Computed values

orthorhombic PdCu14Si (space group Amm2, orthorhombic) was studied in r2SCAN, where its resistivity × MFP, worst axis equals 11.7 ×10⁻¹⁶ Ω m².
Within r2SCAN, orthorhombic Ba3Ag2In (space group Cmmm, orthorhombic) is found to have a resistivity × MFP, worst axis of 33.5 ×10⁻¹⁶ Ω m².
monoclinic Sr2Cu2Ga3 (space group C2/m, monoclinic) was studied in r2SCAN, where its resistivity × MFP, worst axis equals 25.4 ×10⁻¹⁶ Ω m².
orthorhombic CaMg3Cu (space group Cmmm, orthorhombic) was studied in r2SCAN, where its resistivity × MFP, worst axis equals 18.3 ×10⁻¹⁶ Ω m².
Within r2SCAN, tetragonal CaSi3 (space group I4/mmm, tetragonal) is found to have a resistivity × MFP, worst axis of 40.9 ×10⁻¹⁶ Ω m².
Sc2ZrRu5Si2 (space group P4/mbm) was studied in r2SCAN, where its resistivity × MFP, worst axis equals 17.3 ×10⁻¹⁶ Ω m².
Within r2SCAN, tetragonal ZrFeRu2C (space group P4/mmm, tetragonal) is found to have a resistivity × MFP, worst axis of 28.4 ×10⁻¹⁶ Ω m².
Au12In5Ga2 (space group C2/m) was studied in r2SCAN, where its resistivity × MFP, worst axis equals 22.3 ×10⁻¹⁶ Ω m².
Within r2SCAN, Y2AgSn (space group P21/m) is found to have a resistivity × MFP, worst axis of 50.9 ×10⁻¹⁶ Ω m² and a transport spin polarization P_t of 38 %.
trigonal Cr6C2N (space group P-31m, trigonal) was studied in r2SCAN, where its resistivity × MFP, worst axis equals 23.7 ×10⁻¹⁶ Ω m².
hexagonal Mg3NiRh2In3 (space group P-62m, hexagonal) was studied in r2SCAN, where its resistivity × MFP, worst axis equals 18.4 ×10⁻¹⁶ Ω m².
Within r2SCAN, Sr2Mg6Al (space group C2/m) is found to have a resistivity × MFP, worst axis of 24.0 ×10⁻¹⁶ Ω m².
Y5AuTe4 (space group I4/m) was studied in r²SCAN+rVV10, where its resistivity × MFP, worst axis equals 71.6 ×10⁻¹⁶ Ω m².
Within r2SCAN, monoclinic Fe3Ni6Ir (space group P21/m, monoclinic) is found to have a resistivity × MFP, worst axis of 19.2 ×10⁻¹⁶ Ω m² and a transport spin polarization P_t of 83 %.
Within r2SCAN, rhombohedral Ca2Zn12Ga5 (space group R-3m, rhombohedral) is found to have a resistivity × MFP, worst axis of 23.1 ×10⁻¹⁶ Ω m².
trigonal Zr10Si7 (space group P-31m, trigonal) was studied in r2SCAN, where its resistivity × MFP, worst axis equals 46.2 ×10⁻¹⁶ Ω m².